Computed values

r2SCAN+rVV10 gives melt-quenched amorphous Sb0.24Te0.44Se0.32 (remark: a learned potential made the glass) a c_v (harmonic, 100 K) of 0.184 J/(g K), a c_v (harmonic, 150 K) of 0.204 J/(g K), a c_v (harmonic, 200 K) of 0.213 J/(g K), a c_v (harmonic, 250 K) of 0.217 J/(g K), a c_v (harmonic, 300 K) of 0.220 J/(g K) and a c_v (harmonic, 400 K) of 0.222 J/(g K). r2SCAN+rVV10 predicts that melt-quenched amorphous La0.57Hf0.43O1.71 (remark: a learned potential made the glass) has a mass density ρ_m of 7.528 g/cc, a Young's modulus of 99.712 GPa, an average coordination number of the cations of 6.585, an average bond length of 2.332 Å and a formation energy per atom (E_form) of -3.755 eV atom⁻¹. r2SCAN+rVV10 gives melt-quenched amorphous Hf0.52Al0.35Ti0.13Ox (remark: a learned potential made the glass; this method failed its lab check; its conductivities tend to be low) a thermal conductivity (Allen-Feldman, 100 K) of 0.390 W/m·K, a thermal conductivity (Allen-Feldman, 150 K) of 0.578 W/m·K, a thermal conductivity (Allen-Feldman, 200 K) of 0.729 W/m·K, a thermal conductivity (Allen-Feldman, 250 K) of 0.843 W/m·K, a thermal conductivity (Allen-Feldman, 400 K) of 1.04 W/m·K and a thermal conductivity (Allen-Feldman, 500 K) of 1.10 W/m·K. r2SCAN+rVV10 predicts that melt-quenched amorphous Ge0.41As0.2Te0.39 (remark: a learned potential made the glass) has a c_v (harmonic, 500 K) of 0.260 J/(g K) and a c_v (harmonic, 600 K) of 0.261 J/(g K).